hexagonal La2O3, Ge_La-O_i associate, charge -1, on the O site with 4 La at 2.37 to 2.45 Å, atom: O with 1 Ge at 1.80 Å and 3 La at 2.55 to 2.67 Å, 1.8 Å from the defect / r²SCAN ΔSCF (remark: such values missed their lab check) / O 1s core-level shift relative to the same site in the perfect crystal 0.90 eV / O 1s core-level shift with respect to the site-averaged pristine bulk value 1.04 eV / initial-state contribution to the O 1s core-level shift relative to the same site in the perfect crystal 0.67 eV / final-state contribution to the O 1s core-level shift relative to the same site in the perfect crystal 0.23 eV
Pd atom occupying an Ta site in amorphous Ta75Si25, mean over sites / DFT (r2SCAN) (remark: not checked against measurements; a learned potential made the glass; sites were chosen for an easy hop of the host's atom) / binding energy to a neighboring Ta vacancy (positive = attractive) 0.19 eV / vacancy exchange barrier with a neighboring Ta vacancy 0.71 eV / difference in vacancy-mediated diffusion activation energy from Ta self-diffusion, taken as barrier difference less vacancy binding energy 0.04 eV